Computed values

We ran r2SCAN+rVV10 on the monoclinic molybdenum ditelluride (001)/trigonal titanium disulfide (0001) interface and found that its shortest nearest-neighbour distance across the interface is 3.41 Å and its interface dipole potential step ΔV is -1.14 eV.

We ran r2SCAN+rVV10 on the cubic lead(100)/cubic RuGe(100) interface and found that its shortest nearest-neighbour distance across the interface is 2.74 Å and its interface dipole potential step ΔV is -0.94 eV.

When the hexagonal Ti$_{2}$AlN(0001)/orthorhombic germanium selenide (100) interface is calculated with r2SCAN+rVV10, the shortest nearest-neighbour distance across the interface is 2.45 Å and the interface dipole potential step ΔV is 0.45 eV.

We ran r2SCAN+rVV10 on the cubic TbMg(100)/triclinic HZO(001) [baddeleyite (001)] interface and found that its shortest nearest-neighbour distance across the interface is 2.24 Å and its interface dipole potential step ΔV is -0.92 eV.

When the cubic radium(110)/cubic silver iodide (110) interface is calculated with r2SCAN+rVV10, the shortest nearest-neighbour distance across the interface is 3.26 Å and the interface dipole potential step ΔV is -2.18 eV.

We ran r2SCAN+rVV10 on the cubic titanium nitride (100)/monoclinic gallium oxide (100) interface and found that its shortest nearest-neighbour distance across the interface is 2.09 Å and its interface dipole potential step ΔV is -1.06 eV.

We ran r2SCAN+rVV10 on the cubic rhodium(110)/cubic boron arsenide (110) interface and found that its shortest nearest-neighbour distance across the interface is 2.06 Å and its interface dipole potential step ΔV is -0.64 eV.

We ran r2SCAN+rVV10 on the orthorhombic Zr$_{3}$AlN(001)/tetragonal lead titanate (100) interface and found that its shortest nearest-neighbour distance across the interface is 2.06 Å and its interface dipole potential step ΔV is -0.07 eV.